DFT results

formula  space group  case  measured  theory  result
Mo2FeB  Cmcm  double counting: fixed, kelvin: 600  -  PBEsol+DMFT at 600 K with a fixed double counting  relative DMFT spectral weight of the magnetic ions at the poorer gap edge (taken as 0 for no gap or a gap set by a wide band) 0.0 %
trigonal LaYO₃  P3m1  -  -  HSE06  formation enthalpy -3.55 eV atom⁻¹
trirutile ZnTa₂O₆  -  -  ZnTa2O6 (Pbcn): band gap 4.36 eV  HSE06  computed band gap Eg 4.51 eV
monoclinic ordered K₀.₂Li₀.₈Br  P2₁  -  -  r²SCAN+rVV10  D_calc 2.91 g/cc; decomposition energy (negative if stable) 46 meV/atom; cohesive energy of the solid 3.22 eV atom⁻¹